{"formula": "BaSi2", "sg": "P4_332", "case": "Ti on the Ba site, site fraction 1/8", "xc": "SOGGA11", "remark": "doubtful: it includes the strain energy of another functional's geometry", "substitutional energy [eV]": 2.34}
{"formula": "HfNi6Si6", "sg": "P6/mmm", "case": "(10-11) surface, 7.4 Å film", "xc": "DFT-PBEsol", "E_surf [J/m^2]": 1.93}
{"formula": "TaMnCoGa", "sg": "F-43m", "xc": "DFT-PBEsol", "density of states N(E) averaged over approximately EF ± 0.4 eV [states/eV per atom]": 0.505, "Hill shear modulus [GPa]": 118.0, "Hill-averaged Young's modulus [GPa]": 303.2, "elastic stiffness constant C11 [GPa]": 374.6, "elastic stiffness constant C12 [GPa]": 165.6, "elastic stiffness constant C44 [GPa]": 128.0}
{"formula": "Co4Pt6Ni2CuAu3", "sg": "P1", "xc": "DFT-PBEsol", "formation energy [eV atom⁻¹]": 0.02}
{"formula": "Hf2Ta5NbC6", "sg": "R3m", "case": "well-separated dopants", "xc": "r2SCAN+SOC", "remark": "doubtful: it includes the strain energy of another functional's geometry", "pair interaction energy (negative = attractive) [eV]": -0.062}
{"formula": "FeIr2Ni", "sg": "I-4m2", "xc": "DFT-r2SCAN", "magnetization M [μ_B/atom]": 0.96}
{"formula": "TiNiCuAl", "sg": "F-43m", "case": "(110) surface, 10.4 Å film", "xc": "r2SCAN+rVV10", "remark": "doubtful: it includes the strain energy of another functional's geometry", "E_surf [J/m^2]": 2.27}
{"formula": "SrBi2O4", "sg": "C2/m", "case": "Rh on the Bi site (site 2 of 2), site fraction 1/8", "xc": "rVV10", "total spin moment ms of the cell [μ_B]": 2, "maximum site-projected spin moment [μ_B]": 1.027}